Computed values

According to DD-RSH-CAM, Se-site N in gamma-indium monoselenide in R3m, rhombohedral (lattice site of multiplicity 3 and Wyckoff letter a, bonded to 3 In, bond lengths averaging 2.65 Å) has a distance from the N atom to its nearest neighbour, In (charge 0) of 2.15 Å, a displacement of the N atom from the lattice site (charge 0) of 0.73 Å, a distance from the N atom to its nearest neighbour, In (charge -1) of 2.09 Å and a displacement of the N atom from the lattice site (charge -1) of 0.50 Å.